Computed values

Compound, System, Theory, Remark, "Initial-state O 1s binding energy shift due to the defect, for a single atom 1.7 Å from the defect centre [eV]", "Initial-state Ga 2p binding energy shift due to the defect, for a single atom 2.3 Å from the defect centre [eV]", "Initial-state In 3d binding energy shift due to the defect, for a single atom 2.6 Å from the defect centre [eV]", "Initial-state O 1s binding energy shift due to the defect, for a single atom 2.9 Å from the defect centre [eV]", "Initial-state In 3d binding energy shift due to the defect, for a single atom 2.9 Å from the defect centre [eV]", "Initial-state O 1s binding energy shift due to the defect, for a single atom 3.0 Å from the defect centre [eV]"
a-Al2O3/a-InGaZnO4 stack, "O vacancy with added S (charge +2; 1.6 Å into the amorphous InGaZnO4 from the interface; nearest its centre are S at 0.0 Å, O at 1.7 Å and Ga at 2.3 Å) in a stack", PBEsol on HSE06 geometries, atoms' shifts narrowly missed their lab check; one small model of the interface, 2.98, 1.15, 0.66, 0.91, 1.13, 0.32